Formula & Method & Remark & log10 k$_{HPL}$ at 100 °C (k in cm³/molecule/s) & log10 k$_{HPL}$ at 200 °C (k in cm³/molecule/s) & log10 k$_{HPL}$ at 300 °C (k in cm³/molecule/s) & log10 k$_{HPL}$ at 400 °C (k in cm³/molecule/s) \\
\hline
gas-phase ligand exchange Nb((CH3)3CN)(N(CH3)2)3 + SiH2I2 → Nb((CH3)3CN)(N(CH3)2)2I + SiH2IN(CH3)2 & transition-state theory with Eckart tunneling on PW6B95-D3(BJ)//ωB97X-D3(BJ) & not checked against measurements; overstated, as the saddle lies below the reactants & -11.0 & -12.3 & -13.1 & -13.7 \\
protonolysis channel of the gas-phase WBr₅ + CH₃CH(CH₃)OH reaction leading to W(CH₃CH(CH₃)O)Br₄ + HBr & transition-state theory with Eckart tunneling on r2SCAN-D4//ωB97X-D3(BJ) & the same calculation in ωB97M-V missed its lab check on rates; overstated, as the saddle lies below the reactants; strong spin-orbit coupling is left out & -13.1 & -13.8 & -14.1 & -14.4 \\